First-principles data

lithium magnesium germanide Li3MgGe (space group Cmcm, No. 63) | r2SCAN+rVV10 | formation enthalpy: -0.31 eV/atom
intermetallic Y2Co2Zn (space group Immm, No. 71) | PBEsol | formation enthalpy: -0.29 eV/atom